{"compound": "hexagonal IrRu3", "space_group": "P6_3/mmc, no. 194", "method": "GGA-PBEsol", "phonon-limited resistivity at 300 K [μΩ cm]": 6.9}
{"compound": "orthorhombic IrGa2", "space_group": "Immm, no. 71", "method": "r²SCAN", "remark": "doubtful", "phonon-limited resistivity at 300 K [μΩ cm]": 35.4}